First-principles data

the fluorine adatom defect on an unsupported 2H-WSe2 monolayer with 2% in-plane biaxial tensile strain was studied in r2SCAN+rVV10 (remark: not checked against measurements), where its neutral-state formation energy with gaseous F2 as the reference phase equals -0.69 eV.
Within LAK on r2SCAN geometries, an In atom (neighbours O at 2.10, 2.11, 2.21, 2.25 and 2.35 Å; nearest metal Zn at 3.09 Å; 2.03 Å from the defect) at an O vacancy with one H 3.6 Å away (charge 0; as H on metal; the missing O was bonded to 3 In; the metals nearest to the vacant site are In at 2.0 Å, In at 2.0 Å, In at 2.7 Å, In at 3.4 Å and In at 3.5 Å) in a-In-Zn-O (cation ratio In:Zn = 2:1) (remark: a learned potential made the glass; it may ionize in a larger cell; this form is never the stable one in HSE06) is found to have a local s spin magnetization inside the PAW sphere of 0.023 electrons, a spin-up minus spin-down p occupancy of the atom's PAW sphere of 0.021 electrons and a nd↑ − nd↓ in the atom's PAW sphere of 0.007 electrons.
A metal with a share of the trapped electrons at interstitial H (charge -1; with two electrons trapped on metals) in amorphous In-Ga-Zn oxide (In:Ga:Zn = 2:2:1) was studied in LAK on r2SCAN geometries (remark: such values missed their lab check, which had only other elements; a learned potential made the glass; some sites may ionize in a larger cell; some sites aren't minima in HSE06; some sites include a lasting rearrangement of the glass; most sites are probably less stable than at charge +1), where its mean magnitude of the ¹¹⁵In quadrupolar coupling constant C_Q over 40 sites where that atom is In equals 273 MHz, its minimum magnitude of the ¹¹⁵In quadrupolar coupling constant C_Q over 40 In sites equals 106 MHz, its max. absolute ¹¹⁵In QCC (C_Q, 40 In sites) equals 481 MHz, its 1σ spread in the magnitude of C_Q(¹¹⁵In) across 40 In sites equals 85 MHz and its mean abs(C_Q) of ¹¹⁵In bonded to 4 O (19 sites) equals 277 MHz.
Within HSE06 ΔSCF on r2SCAN geometries, a pair made of a B-on-N antisite and an O-for-N substitution in h-BN (space group P63/mmc, hexagonal) (at the measured lattice, charge -1, atom: N with 3 B at 1.42 to 1.53 Å, 2.8 Å from the defect) (remark: such values missed their lab check) is found to have a N 1s core-level binding energy shift from the defect-free crystal of -1.86 eV.
Nb5B6 (space group Cmmm) ((101) top surface, current along [10-1], single crystal with fully diffuse surfaces, with the a axis shorter than b) was studied in r2SCAN + a Boltzmann size-effect model (remark: not checked against measurements; its bulk resistivity comes from a calculation that missed its lab check), where its electrical resistivity as a 5 nm thin film at 295 K equals 23.1 μΩ-cm, its electrical resistivity as a 10 nm thin film at 295 K equals 17.8 μΩ-cm and its electrical resistivity as a 20 nm thin film at 295 K equals 15.0 μΩ-cm.
Within LAK on r2SCAN geometries, C2/m β-Ga2O3 with 1.67% As substitution on the Ga sublattice (6.3×10²⁰ dopants/cm³) (periodic array of neutral dopants, site beside 6 O, at the undoped r2SCAN lattice, site symmetry m, no spin-orbit coupling) (remark: not checked against measurements; another form is close in energy, and other methods may prefer it) is found to have a dopant scattering strength for electrons 0.92 eV from the band edge at scattering vector 0.56 Å⁻¹, as rms matrix element times cell volume of 120 eV Å³.
An N atom (bonded to 1 Si at 1.89 Å and 3 Ga at 1.97 to 1.98 Å; bonded to the added Si; 1.6 Å into the GaN from the interface at the Ga face (0001) of GaN) at a Ga dangling bond (backed by three N) with Si in place of the Ga (charge 0; 0.7 Å into the GaN from the interface at the Ga face (0001) of GaN) in a stack of Al2SiO5/GaN(0001) stack was studied in HSE06 ΔSCF (remark: atoms' shifts narrowly missed their lab check; one small model of the interface), where its ΔEB(N 1s) with respect to the mean EB inside the GaN without the defect equals 0.10 eV.
Within r²SCAN, Re migration by the vacancy mechanism in VN (space group P-6m2) (on V's site, paired with a vacancy of V) is found to have a Q_Bader(Re), lowest-energy state of 1.46 e, a local magnetic moment on Re in the most stable configuration of 0.01 μB, a ΔV_rel (ground state) of 0.3 Å^3 and a shortest Re-N distance in the lowest-energy state of 2.04 angstrom.
Within r²SCAN, a Ga atom (bonded to 4 O; 3.83 Å from the defect) at an O vacancy with one H 2.4 Å away (charge -1; as H on metal; the missing O was bonded to 3 Ga; the metals nearest to the vacant site are Ga at 1.5 Å, Ga at 1.7 Å, Ga at 2.1 Å, Ga at 3.1 Å and Zn at 3.4 Å) in amorphous Ga-Zn oxide (Ga:Zn = 5:1) (remark: such values missed their lab check; a learned potential made the glass; metals trap two of the electrons) is found to have a quadrupole interaction constant C_Q of the ⁷¹Ga nucleus of -16.7 MHz and an EFG asymmetry parameter η of 0.74.
A hydroxyl's O at interstitial H (charge -1; with two electrons trapped on metals) in a-In-Ga-O (cation ratio In:Ga = 1:1) was studied in r²SCAN (remark: such values missed their lab check; a learned potential made the glass; some sites may ionize in a larger cell; some sites aren't minima in HSE06; most sites include a lasting rearrangement of the glass; most sites are probably less stable than at charge +1), where its ¹⁷O C_Q magnitude (mean of 32 sites) equals 5.34 MHz, its 32-site minimum of the magnitude of C_Q = eQV_zz/h for O-17 equals 3.15 MHz, its ¹⁷O NMR quadrupolar coupling magnitude abs(C_Q), highest of 32 sites equals 6.90 MHz, its 1σ spread in the magnitude of C_Q(¹⁷O) across 32 sites equals 1.03 MHz, its ¹⁷O NQCC magnitude abs(C_Q), averaged over the 3 sites where it is bonded to 2 Ga equals 6.07 MHz and its average absolute ¹⁷O quadrupole coupling constant C_Q for the 9 sites where O is bonded to 2 In and 1 Ga equals 5.25 MHz.
W on Si's site in diamond cubic Si (space group Fd-3m) (charge -1, spin 1/2, about D2d symmetry, nucleus: W with 4 Si at 2.41 Å, part of the defect and with the most spin) was studied in DD-PBE0 on HSE06 geometries, where its Voronoi spin population of the atom equals 0.815 electrons.
Within HSE, Be on Ga's site next to Hf on Ga's site in β-Ga2O3 (space group C2/m) (charge +1, spin 1/2, on the Ga site with 4 O at a mean 1.84 Å and the Ga site with 6 O at a mean 2.00 Å, about C1 symmetry, nucleus: O with 1 Be at 1.61 Å and 2 Ga at 1.83 to 1.95 Å, 2.67 Å from the atom with the most spin) is found to have an a_iso(¹⁷O) of -2.68 MHz, an electron–nuclear dipolar coupling constant T for ¹⁷O (A∥ = A_iso + 2T) of -3.92 MHz, a ¹⁷O quadrupole coupling constant of 5.52 MHz, an EFG asymmetry parameter η of 0.43, a Voronoi spin population of the atom of 0.020 electrons and an integrated s spin density inside the atomic PAW sphere of 0.001 electrons.